Computed values

| Crystal | Symmetry | Case | Method | Remark | Result |
|---|---|---|---|---|---|
| 4Hb-TaSe2 | P63/mmc | C substituting for Se (site 2 of 2), 1 in 24 | rev-vdW-DF2 | - | DOS within ~0.4 eV of E_F 0.512 states/eV per atom |
| (10-10)-oriented Ta2Fe3Co surface | No. 194 | film thickness 12.2 Å | HSE03 | - | calculated band gap E_g 0.00 eV |
| Sr2Au3Al6 | No. 189 | - | HSE06 | doubtful: it includes the strain energy of another functional's geometry | formation energy per atom -0.52 eV per atom |
| (11-20)-oriented ZrNb3CN3 surface | No. 156 | film thickness 7.6 Å | r²SCAN+SOC | - | DOS within ~0.2 eV of E_F 0.546 states/eV per atom |
| Mg8La | No. 139 | - | r2SCAN | - | cell volume per atom 24.9 Å³/atom |
| (100)-oriented orthorhombic ruthenium diboride surface | - | film thickness 18.5 Å | r2SCAN | - | mean NN distance 1.912 angstrom; slab thickness d between the centres of the outermost atoms 17.06 angstrom; separation of the closest pair of atoms 1.708 angstrom |
| NaZnHgGaO4 | No. 82 | - | HSE06 | - | conduction-band effective mass 0.25 m0 |
| (110)-oriented K2RuBr6 surface | No. 12 | film thickness 11.7 Å | HSE06 | - | maximum spin magnetic moment on a single atom 1.604 μ_B |